Calculated properties

Formula	Symmetry	System	expt.	Theory	Remark	Result
orthorhombic Sn2Ta2ZrHf	Fmm2	-	-	r²SCAN+D3(BJ)-ATM	-	calculated Eg 0.0 eV
Ru4NiSi5	C2/m	-	-	HSE06	doubtful: it includes the strain energy of another functional's geometry	formation energy -0.6 eV atom⁻¹
tetragonal Rh8Nb(1 1 0) surface	I4/mmm	11.4 Å slab	-	HSE06	-	calculated Eg 0.0 eV
tetragonal PdGd2BaO5(1 0 1) surface	P4/mbm	4.4 Å slab	-	r²SCAN	-	total magnetic moment per atom 1.6 Bohr magnetons per atom
Cr2AsPS8	Cm	-	-	optB88-vdW	-	total magnetic moment per atom 0.5 Bohr magnetons per atom
tetragonal Al8Fe4Nd	I4/mmm	-	a = 8.78, c = 5.04 Å (ThMn12 type, X-ray diffraction)	PBEsol	-	unit-cell edge length a 8.653 Å; c-axis length 4.964 Å
tetragonal PdBa4P2	I-42d	Co-for-Pd substitution (CoPd), 1 in every 4 substituted	-	DD-RSH-CAM	doubtful	M_tot per cell 1 μB
tetragonal InZnZr2(1 0 0) surface	I4/mmm	6.5 Å slab	-	r²SCAN	-	WF 3.8 eV
BaTiV2O8	P-3m1	(10-10) surface, 4.8 Å film	-	r²SCAN+D3(BJ)	-	electron affinity χ 3.9 eV
tetragonal Fe5Ti4Zr	P4/mmm	neutral Ti antisite on the Zr site (TiZr), vs. pure elements, 40 atoms/cell	-	r²SCAN+rVV10	-	defect formation energy -0.6 eV
ilmenite TiNiO3	-	-	ordered moment = 2.2 μB (trigonal, for Ni, 4.2 K)	EV93	not the ground state	maximum site-projected spin moment 1.571 μB
monoclinic ScSeS(0 0 1) surface	C2/m	15.1 Å slab	-	HSEsol	-	calculated smallest direct gap 1.989 eV
chalcopyrite ZnSiP2	-	-	band gap = 2.2 eV (approximate value)	r²SCAN+D3(BJ)	-	calculated widest gap in the density of states around EF 1.522 eV; calculated occupied-unoccupied gap 1.522 eV
monoclinic Al7Zn2Sr3	C2/m	neutral Sr vacancy (VSr) (16-fold site), cell size N_atoms = 36	-	r²SCAN+rVV10	-	density of states within about 0.4 eV of the Fermi energy 0.353 states/eV per atom
monoclinic ScTeSe4	C2/m	nanosheet, layer count 1	-	r²SCAN+D3(BJ)	-	formation energy -0.6 eV atom⁻¹
tetragonal MnZn3La2Ge4	P-4m2	neutral interstitial H atom (H(i)), cell size N_atoms = 30	-	r²SCAN	-	largest displacement magnitude among host-lattice atoms 0.194 Å